{"compound": "O-deficient orthorhombic Pca2_1 ZrO2 with uncompensated vacancies on 1.56% of the O sites", "system": "constrained to polar-phase (111) (ε_biaxial = -2%), own most stable orientation, Zr32O63 per cell", "method": "HSE06 on r2SCAN+rVV10 geometries", "remark": "not checked against measurements", "energy difference from the polar Pca2_1 film, E − E_film(Pca2_1) [meV per formula unit]": -0.5}